Simulation summary

## HgCuSe2 in P3m1
PET-OMAD-S (machine-learned potential) results
bulk modulus: 60 GPa

## cubic Rb$_4$H$_3$Cl in Pm$\bar{3}$m
PET-OMAD-S (machine-learned potential) results
bulk modulus: 12 GPa

## rhombohedral B$_7$P$_2$As$_3$Sb$_2$ in R3m
PET-MAD-S 1.6 (machine-learned potential) results
bulk modulus: 133 GPa

## monoclinic Y$_4$HfZrN$_6$ in C2/m
MACE-MPA-0 (machine-learned potential) results
bulk modulus: 185 GPa

## tetragonal BaMgAg$_2$Si in I$\bar{4}$m2
PET-MAD-S 1.6 (machine-learned potential) results
bulk modulus: 53 GPa

## monoclinic Hf$_3$Fe$_2$CoPt$_6$ in C2/m
DFT (PBEsol) results
remark: doubtful: it relaxed to a cell whose proportions differ from the given one's by over 8%
bulk modulus: 233 GPa

## MgTl2S4 in R-3m
rVV10 results
bulk modulus: 37 GPa

## V4ZnGeC2 in P-6m2
PET-OMAD-S (machine-learned potential) results
bulk modulus: 166 GPa

## trigonal Ga$_2$Al$_2$N$_3$P in P3m1
DFT (PBEsol) results
bulk modulus: 149 GPa

## ZrNi6P4 in P-6m2
SevenNet-l3i5 (machine-learned potential) results
bulk modulus: 206 GPa

## rhombohedral Sr$_2$HgO$_3$ in R$\bar{3}$m
DFT (PBEsol) results
bulk modulus: 74 GPa

## orthorhombic MgMn$_2$Se$_2$Te in Imm2
PET-OMat-S (machine-learned potential) results
remark: not the ground state
bulk modulus: 44 GPa

## cubic LiScAuIn in F$\bar{4}$3m
DFT (PBEsol) results
bulk modulus: 93 GPa

## tetragonal ScZr$_2$ in I4/mmm
DFT (PBEsol) results
bulk modulus: 79 GPa

## NbRuMo4 in Cmmm
SevenNet-l3i5 (machine-learned potential) results
bulk modulus: 218 GPa

## tetragonal NaLi$_3$Te$_2$ in P$\bar{4}$m2
DFT-LDA results
bulk modulus: 28 GPa

## RbVTe3 in C2221
r2SCAN meta-GGA results
bulk modulus: 19 GPa

## cubic Ba$_2$Sb in Fm$\bar{3}$m
DFT (PBEsol) results
bulk modulus: 27 GPa

## trigonal KIrS$_2$ in P$\bar{3}$m1
SevenNet-l3i5 (machine-learned potential) results
bulk modulus: 63 GPa

## monoclinic Cd$_4$Br$_3$Cl$_5$ in Pm
PET-OMAD-S+D3(BJ) (machine-learned potential) results
bulk modulus: 25 GPa

## tetragonal Ti$_5$MoCo$_4$ in P4/mmm
DFT (PBEsol) results
bulk modulus: 191 GPa

## monoclinic CsAgAlF$_6$ in C2
SevenNet-l3i5 (machine-learned potential) results
remark: doubtful
bulk modulus: 31 GPa

## CaRuCdH6 in Cm
DFT (PBEsol) results
bulk modulus: 73 GPa

## triclinic YCuTe$_2$O$_8$ in P$\bar{1}$
MACE-MPA-0 (machine-learned potential) results
remark: doubtful: it relaxed to a cell whose proportions differ from the given one's by over 8%
bulk modulus: 88 GPa

## trigonal Hg$_4$Se$_3$Te in P3m1
Stillinger-Weber (force field) results
bulk modulus: 48 GPa

## orthorhombic SrMg$_2$Ti$_2$O$_7$ in Imm2
rigid-ion Morse (force field) results
remark: doubtful
bulk modulus: 165 GPa

## orthorhombic Cd$_2$Hg$_2$ZnSe$_5$ in Imm2
PET-OMat-S (machine-learned potential) results
bulk modulus: 45 GPa

## tetragonal TaNb$_2$Mo$_2$Rh in I4mm
HSE06 hybrid DFT results
bulk modulus: 239 GPa

## tetragonal MgRhCu$_2$ in I$\bar{4}$m2
PET-OMAD-S (machine-learned potential) results
bulk modulus: 136 GPa

## cubic K₂LaRuO₆ in Fm3̄m
DFT (PBEsol) results
bulk modulus: 114 GPa

## orthorhombic CoRh$_3$Fe$_2$Ga$_2$ in Fmmm
DFT (PBEsol) results
bulk modulus: 214 GPa

## MgSbSe2Br in C2/m
PET-OMat-S (machine-learned potential) results
bulk modulus: 21 GPa